DFT results

According to r2SCAN+rVV10, the (001) surface plane of ordered Mg0.5Hg0.25Cd0.25S (#121) has a surface formation energy of 0.84 J m⁻².
According to r2SCAN+rVV10, the (116) surface plane of Al5Ni2Nb (#139) (spin-restricted) has a surface formation energy of 1.96 J m⁻².